{"formula": "Hf₃AsSe₃", "sg": "P6₃/m, No. 176", "xc": "DFT-PBEsol", "volume [A^3/atom]": 24.0}
{"formula": "SnHgNi₃S₂", "sg": "R-3m, No. 166", "xc": "DFT-PBEsol", "electron-phonon resistivity at 300 K [μΩ-cm]": 44.1}
{"formula": "ScZr", "sg": "Pm-3m", "xc": "DFT-r2SCAN", "remark": "the magnetic order is undecided", "max. atomic moment [μB]": 0.37, "saturation magnetisation μ_0M_s [T]": 0.00, "abs(P(E_F)) [%]": 0.0, "energy gain of the FM state over the most stable alternative spin configuration [meV per magnetic atom]": -2.7}
{"formula": "ordered Ga₀.₈₇₅Al₀.₁₂₅", "sg": "Pm, No. 6", "xc": "r²SCAN+rVV10", "net magnetic moment μ [μB per atom]": 0.00}
{"formula": "Zr3O3N2", "sg": "Cmcm", "xc": "DFT-r2SCAN", "volume [A^3/atom]": 14.3}
{"formula": "FrCl₃", "sg": "R-3m, No. 166", "xc": "G0W0 with spin-orbit coupling", "calculated bandgap [eV]": 5.25}
{"formula": "Ti₂Ca₂P₂H", "sg": "I4/mmm, No. 139", "xc": "isotropic Eliashberg theory in PBEsol", "T_c (isotropic Migdal–Eliashberg) [K]": 0.0}
{"formula": "Tl₄PdI₂", "sg": "I4/mmm, No. 139", "xc": "r²SCAN with spin-orbit coupling", "signed inversion gap at the r2SCAN level (positive if normal, negative if inverted) [eV]": -3.32}